r2SCAN+rVV10 gives C on the S site (C_S) in triclinic ordered GeSe0.25S0.75 (#2) (alloy with ordered site occupancy, 2i crystallographic site with 3 adjacent germanium atoms, 2.43 Å away on average) an unpaired-spin count for q = 0 of 0.0, an unpaired-spin count for q = -1 of 1, an unpaired-spin count for q = -2 of 0.0 and a m_loc(C), q = -1, PAW-sphere projection of 0.06 Bohr magnetons.
r2SCAN+rVV10 predicts that interstitial P in MgZnSe2 (P-4m2) (an ordered alloy) (remark: the spin is unsure; a lower state may be missing) has an unpaired-spin count for q = +1 of 0.0, an unpaired-spin count for q = 0 of 1, an unpaired-spin count for q = -1 of 0.0 and a m_loc(P), q = 0, PAW-sphere projection of 0.26 Bohr magnetons.
r²SCAN gives Re on Zn's site in Zn4SeS3 (P-43m) (an ordered alloy) (remark: the spin is unsure) an unpaired-spin count for q = +3 of 2, an unpaired-spin count for q = +2 of 1, an unpaired-spin count for q = +1 of 0.0, an unpaired-spin count for q = -1 of 4, a m_loc(Re), q = +3, PAW-sphere projection of 1.34 Bohr magnetons and a m_loc(Re), q = +2, PAW-sphere projection of 0.72 Bohr magnetons.
r²SCAN predicts that Se on the O site (Se_O) in YAG (YAG) (#230) has an unpaired-spin count for q = +6 of 0.0, an unpaired-spin count for q = +4 of 0.0, an unpaired-spin count for q = +2 of 0.0, an unpaired-spin count for q = +1 of 1, an unpaired-spin count for q = 0 of 0.0 and a m_loc(Se), q = +1, PAW-sphere projection of 0.38 Bohr magnetons.
r²SCAN predicts that Au on the Mg site (Au_Mg) in orthorhombic ordered Mg0.5Zn0.5O (#26) (chemically ordered alloy) (remark: the spin is unsure) has an unpaired-spin count for q = +2 of 1, an unpaired-spin count for q = 0 of 1, an unpaired-spin count for q = -1 of 0.0, a m_loc(Au), q = +2, PAW-sphere projection of 0.25 Bohr magnetons and a m_loc(Au), q = 0, PAW-sphere projection of 0.36 Bohr magnetons.
r2SCAN+rVV10 predicts that I on the Sb site (I_Sb) in zincblende gallium antimonide (#216) has an unpaired-spin count for q = +2 of 0.0, an unpaired-spin count for q = +1 of 1, an unpaired-spin count for q = 0 of 0.0 and a m_loc(I), q = +1, PAW-sphere projection of 0.07 Bohr magnetons.
r²SCAN gives interstitial Co (Co_i) in orthorhombic lead zirconate (remark: a lower state may be missing) an unpaired-spin count for q = +5 of 2, an unpaired-spin count for q = +3 of 2, an unpaired-spin count for q = +2 of 1, an unpaired-spin count for q = +1 of 2, an unpaired-spin count for q = 0 of 1 and an unpaired-spin count for q = -1 of 0.0.